intermetallic IrCo3 (space group No. 187)
functional: PBE
net spin moment: 1.24 μ_B/atom

FeB (iron boride) (space group No. 63), (001) facet, 5.9 Å thick
functional: PBE
net spin moment: 0.78 μ_B/atom

TiFeSb (space group F-43m)
functional: PBEsol
net spin moment: 0.32 μ_B/atom

L10 MnPt, (101) facet, 8.9 Å thick
functional: PBEsol
remark: not the ground state
net spin moment: 2.18 μ_B/atom